Computed values

crystal & symmetry & case & method & remark & result & observed \\
\hline
NiSbAs & Pmn21 & (010) surface, 9.8 Å film & SCAN+rVV10 & - & density of electronic states g(E) within roughly 0.2 eV on either side of the Fermi level 0.289 states/eV per atom & - \\
Al1 In2 Ir2 Ni1 Ti3 & - & film, in (010) orientation,, ≈13-Å-thick layer with the outermost In substituted by Mg, indices in the ordered crystal's lattice basis & r²SCAN & - & work function Φ 4.19 eV & - \\
ordered W$_{2}$SnTe$_{3.5}$S$_{0.5}$Se$_{2}$ & P1 & - & rev-vdW-DF2 & doubtful: the cell and its end members may not have kept one structure & energy relative to the composition-weighted average of W$_{2}$SnS$_{4}$Se$_{2}$ and W$_{2}$SnTe$_{4}$Se$_{2}$ in their Cm forms 12.41 meV atom⁻¹ & - \\
Hf3 Mn2 Pd1 & P4/mmm & (110)-oriented surface, film 4.5 angstroms in thickness & GGA-PBEsol & - & surface energy 2.06 J/m^2 & - \\
Ca2 In1 Ir2 & P4/mbm & - & PET-OMAD-S (machine-learned potential) & without LO-TO splitting & highest-frequency Γ mode without LO–TO splitting 256 1/cm & - \\
Mg2 Sn2 Sr1 & P4/nmm & - & HSE & - & theoretical E$_{gap}$ 0.00 eV & - \\
ordered Sn$_{0.5}$Ge$_{0.5}$S$_{0.5}$Se$_{1.5}$ & P2$_{1}$/m & two-dimensional structure, 2 layers thick & r²SCAN+D3(BJ)-ATM & - & CBM depth below vacuum 5.62 eV & - \\
Au1 Cu1 Ni2 & P4mm & (110)-oriented surface, film 7.7 angstroms in thickness & GGA-PBEsol & - & surface energy 1.87 J/m^2 & - \\
VOBr2 & Immm & sheet, 1 layer & rVV10 & - & cleavage energy 0.33 J/m^2 & - \\
C1 Hf4 N1 & I4$_{1}$md & - & rev-vdW-DF2 & - & density of electronic states g(E) within roughly 0.4 eV on either side of the Fermi level 0.450 states/eV per atom & - \\
InS & Pnnm & I substituting for S, 1 in 16 & PET-OMat-S (machine-learned potential) & doubtful: it relaxed to a cell whose proportions differ from the given one's by over 8% & substitution energy 0.63 eV & - \\
CaPd2P2 & P2/m & neutral B interstitial, 30-atom cell & optB88-vdW & - & density of electronic states g(E) within roughly 0.4 eV on either side of the Fermi level 0.330 states/eV per atom & - \\
As1 Pd1 Rh1 & P$\bar{6}$2m & (10$\bar{1}$0)-oriented surface, film 5.6 angstroms in thickness & GGA-PBEsol & - & surface energy 1.64 J/m^2 & - \\
ordered Cd$_{0.25}$Zn$_{0.75}$O & P2$_{1}$ & neutral vacant oxygen site (Va$_{O}$) (site 3 of 4), simulation box of 32 atoms & r²SCAN & - & mean radial shift ⟨Δr⟩ of the defect's first neighbours (negative if inward) -0.140 Å; largest displacement magnitude among host-lattice atoms 0.538 Å & - \\
Al3 As1 Sb2 & I$\bar{4}$m2 & - & AM05 & - & theoretical max. energy gap near E$_{F}$ 0.924 eV; theoretical highest occupied to lowest unoccupied eigenvalue gap 0.924 eV & - \\
Ag1 Mg1 Pd1 Sr1 & R3m & (11$\bar{2}$0)-oriented surface, film 4.6 angstroms in thickness & GGA-PBEsol & - & density of electronic states g(E) within roughly 0.2 eV on either side of the Fermi level 0.394 states/eV per atom & - \\
Ag5 Lu1 & C2/m & - & r²SCAN & - & Ag–neighbour distance averaged over the 12 closest atoms 2.973 Å & - \\
Bi2 Li4 Sr1 & R$\bar{3}$m & (11$\bar{2}$0)-oriented surface, film 11.9 angstroms in thickness & HSE12+SOC & - & CBM depth below vacuum 3.03 eV & - \\
MoPt4 & I4/mmm & (110) surface, 7.7 Å film & HSE & doubtful: it includes the strain energy of another functional's geometry & surface energy 2.32 J/m^2 & - \\
B2 Co3 Fe1 & Fmm2 & - & r²SCAN & - & mass density 8.053 g/cc; average nearest-neighbor distance ⟨d$_{NN}$⟩ 2.115 Å; a 4.141 Å; length of lattice vector b 7.201 Å; cell parameter along the c axis 7.033 Å; Fe–neighbour distance averaged over the 15 closest atoms 2.468 Å & - \\
GdVO$_{4}$ (gadolinium orthovanadate) & I4$_{1}$/a & (001)-oriented surface, film 8.5 angstroms in thickness & GGA-PBEsol & - & CBM depth below vacuum 4.44 eV & - \\
ordered GaP$_{0.8}$As$_{0.2}$ & I$\bar{4}$m2 & - & GGA-PBEsol & - & compression modulus 81 GPa & - \\
α-stannous oxide & P4/nmm & two-dimensional structure, 2 layers thick & r²SCAN+D3(BJ) & - & CBM depth below vacuum 3.46 eV & SnO (P4/nmm): electron affinity = 3.8 eV (printed film about 4 nm thick, UPS) \\
α-sodium trioxovanadate(V) & C2/c & fluorine dopant on an oxygen site (F$_{O}$) (2-fold site), site fraction 1/24 & vdW-DF2 & doubtful: it includes the strain energy of another functional's geometry & substitution energy 0.65 eV & - \\